formula	symmetry	system	method	remark	result
Ag3Br4Cl	Cm	-	PET-OMat-S (machine-learned potential)	-	Hill-averaged shear modulus GH 5.75 GPa; Hill-averaged Young's modulus 14.74 GPa; highest Gamma-point phonon wavenumber of the calculated cell 215.9 cm⁻¹; energy relative to the composition-weighted average of Ag3Cl5 and Ag3Br5 in their C2/m forms 1.400 meV per atom; νH 0.281; longitudinal wave speed cL in a polycrystal 2.010 km/s
Pt3Si	C2/m	(110) surface, 13.6 Å film	DFT-r2SCAN	-	mean NN distance 2.369 Å; geometric slab thickness excluding atomic radii 11.68 Å; minimum interatomic distance 2.334 Å
InSb3STe5	Cm	nanosheet, number of layers: 1	PBEsol+D3	doubtful	ionization potential 5.1 eV
CuRhHf4	P4/mmm	point defect Au(Cu), substituted fraction x = 1/4	DFT-r2SCAN	-	a-axis length 3.218 Å; unit-cell edge length c 10.93 Å; mean dopant–neighbour distance over the 8 closest atoms 2.903 Å; change in cell volume per atom 1.275 %